Simulation summary

zinc-blende GaAs in F-43m, Si on As's site next to Si on As's site, charge -1, spin 1/2, about C2v symmetry
functional: HSE
remark: probably depends on the cell's size
net unpaired spin on all arsenic atoms combined: 0.46 electrons
net unpaired spin on all gallium atoms combined: 0.24 electrons
net unpaired spin on all silicon atoms combined: 0.29 electrons